Simulation summary

Within r2SCAN+U, with HSE06's ε∞, Na2CoGeO4 in Pc is found to have an ε_s of 5.9.
Within HSE06+D3, Y2Te2Se in P-3m1 is found to have a total magnetic moment per atom of 0.00 μB/atom.
Within r2SCAN+rVV10, ZrSiTe4(010) in Cmc2_1 is found to have an E_vac − E_VBM of 4.86 eV.
CuTaO3 in C2/m was studied in r2SCAN+U, where its four-phonon contribution to the total scattering rate of heat-carrying phonons at 300 K (BTE, r2SCAN+U) equals 19.7 % and its Δκ_lat/κ_lat on full isotopic enrichment of every element (r2SCAN+U, 300 K) equals 0.2 %.
Ga4GeSb2Te in I-42m (temperature: 300) was studied in HSE06, where its lattice thermal conductivity (LTC) along the highest-LTC direction, HSE06-BTE, 300 K equals 13.50 W/m-K, its κ_L,avg (300 K, isotopically pure, BTE, HSE06) equals 13.30 W/m-K, its 4ph share of the total scattering rate of heat-carrying phonons at 300 K (HSE06 phonon BTE) equals 10.4 %, its phonon mean free path at which the normalized cumulative κ_L reaches 0.5 (BTE with HSE06, T = 300 K) equals 129.7 nm, its a-axis lattice thermal conductivity at 300 K (BTE, HSE06) equals 13.50 W/m-K and its lattice contribution to the thermal conductivity along b at 300 K (Boltzmann transport, HSE06 hybrid functional) equals 13.50 W/m-K.
CaBiTaO5 in Pbca was studied in r2SCANh (remark: without LO-TO splitting), where its highest-frequency Γ mode without LO–TO splitting equals 826 cm^-1.
AgCuHgSiTe4 in I-4 was studied in r2SCAN's bands fitted to HSE06's (with spin-orbit coupling), where its HSE06 band gap of the underlying bands, including spin–orbit coupling equals 0.90 eV.
Within r²SCAN, the (103) surface of MgAg5Al2 in Immm is found to have a surface energy of 0.67 J/m².
Within anisotropic Eliashberg theory in r2SCAN, Nb8Tc in I4/mmm is found to have an anisotropic Eliashberg Tc with the r2SCAN functional (incl. SOC correction, if any) of 12.3 K.
Within r2SCAN+rVV10, the (10-17) surface of Ga3Se in R-3m is found to have a surface energy of 0.54 J/m².
Within r²SCAN, Zr3Ru4In in Im-3m (spin-orbit: if heavy) is found to have an ω_log (r2SCAN, with any SOC correction) of 18.3 meV and an electron–phonon coupling constant times mean square phonon energy of 62.2 meV².
Within r2SCAN+U, K2Cr4O13 in Pc is found to have a bulk modulus B_0 of 16 GPa.
Li4Ca3P4 in Immm was studied in r²SCAN, where its cell volume per atom equals 17.8 Å^3/atom.
Within PBEsol, the (11-20) surface of ScHfSn in P63/mmc is found to have a vacuum work function of 3.93 eV.
Cu2HgSnS4 in I-42m was studied in r2SCAN+rVV10, where its total magnetic moment per atom equals 0.00 μB/atom.
Within a fit to the RPA's screening (on r2SCAN's bands), Mg3Te2Se in Cc is found to have an inverse screening length μ of 1.11 Å⁻¹.
Pd5B(11-2) in P2_1/c was studied in r²SCAN, where its vacuum work function equals 4.77 eV.
Within HSE06, Bi2CuFeO6 in R3 is found to have a phonon mean free path at which the normalized cumulative κ_L reaches 0.5 (BTE with HSE06, T = 300 K) of 35.9 nm and a 4ph share of the total scattering rate of heat-carrying phonons at 300 K (HSE06 phonon BTE) of 11.6 %.
SrLa3Te4 in Cmmm was studied in r2SCAN+rVV10, where its total magnetic moment per atom equals 0.00 μB/atom.
Within r²SCAN, La4Ti3O12 in R-3 is found to have a ρ of 6.32 g/cm³, an energy above the convex hull of competing phases of 9 meV/atom and a cohesive energy (E_coh) of 7.01 eV/atom.
Within r2SCAN+rVV10, PbAl2Te4 in P4/nbm is found to have a total magnetic moment per atom of 0.00 μB/atom.
Ca6HfS8 in Fm-3m was studied in Boltzmann equation in r2SCAN, where its r2SCAN BTE coherent share of κ_lat at 300 K equals 6.37 %, its anisotropy factor κ_lat(max)/κ_lat(min) at T = 300 K from the BTE with the r2SCAN meta-GGA equals 1.00, its minimum principal component of κ_ph(300 K) from the BTE at the r²SCAN level equals 5.46 W/m-K, its average relative linewidth ⟨Γ/ω⟩ at 300 K from the r2SCAN phonon Boltzmann equation equals 0.96 %, its BTE-calculated mean phonon thermal conductivity κ_ph at 300 K using the r²SCAN functional equals 5.46 W/m-K and its isotropically averaged lattice contribution to the thermal conductivity for a crystallite size of 20 nm at 300 K (DFT, r2SCAN) equals 2.43 W/m-K.
Within r2SCAN+rVV10, the (10-12) surface of RbSc(SO4)2 in P-3m1 is found to have a surface energy of 0.45 J/m².
Within G0W0 with spin-orbit coupling, lanthanum tantalate in Cmc2_1 is found to have a calculated band-gap energy of 5.41 eV.